clean W(110), surface W atom (bonded to 10 W, and to N and C of the adsorbate; 0.1 Å above the adsorbate-free surface's top heavy atom) beside reacted Zr(NMe2)4 (split into C8H23N4Zr (on W) and H (on W)), surface concentration Γ = 0.88 nm⁻²
functional: r2SCAN+rVV10
remark: other products may be lower
length of the shortest tungsten–tungsten bond: 2.69 Å
W-W bond length (max): 3.18 Å
d(W–N_ads): 2.24 Å
d(W–C_ads): 2.36 Å